Calculated properties

SOGGA run on BeHg₄Se₅ (I-4), +1.6% biaxial strain in the (100) plane finished: mean atomic volume = 25.9 Å3/atom